Calculated properties

compound; symmetry; case; method; result; expt.
Li2SrGeO4; I-42m; -; a calculation of effective masses (r2SCAN on HSE06's structure, without spin-orbit coupling); "direction-averaged hole mass 3.58 mₑ; electron density-of-states effective mass 0.47 mₑ; minimum directional electron effective mass 0.42 mₑ; effective electron mass mn* in the direction of largest mass 0.51 mₑ; energy separation to the next conduction band at the CBM 1.98 eV; hole density-of-states effective mass 4.22 mₑ"; -
Hg2CdSbF6; P-31m; -; r2SCAN+rVV10; V/N 16.3 Å³ per atom; -
rhombohedral BiAlO3; R3c; -; HSE06; "computed direct gap Eg^dir 4.22 eV; computed energy gap including spin-orbit interaction 3.83 eV; calculated density 8.49 g/cm3; decomposition energy ΔEd (compound minus competing phases) 70 meV atom⁻¹"; density 8.201 g/cm³ (perovskite, from unit-cell volume)
Rb3F5; P4/mmm; -; r2SCAN; net magnetic moment μ 0.00 Bohr magnetons per atom; -
Li2CoRhS4; P-3m1; temperature: 300, bands: hse06, carriers: holes, doping: 19; perturbation theory (r2SCAN); AMSET input high-frequency relative permittivity 12.0; -
TiWRe2; Fm-3m; -; r2SCAN, from the optical spectrum; ωp,intra 3.93 eV; -
ZnGeP2O7; P3; -; r2SCAN; V/N 16.1 Å³ per atom; -
K2H(NH2); Cm; -; the Bethe-Salpeter equation (on r2SCAN's bands); "BSE binding energy of the lowest singlet exciton 1.066 eV; splitting between the lowest singlet and the lowest bright exciton 0.000 meV; first bright exciton's total oscillator strength 1.59 per nm³; oscillator strength of the first bright exciton along its strongest polarization direction 4.8 per nm³; E(S1) − E(T1) 393.8 meV"; -